First-principles data

Formula; Symmetry; Method; Result
CoNiAl2; P4/mmm; DFT-r2SCAN; bulk modulus 173 GPa
Cs3Mo5S10F3; C2; r2SCAN+rVV10; formation energy -1.48 eV/atom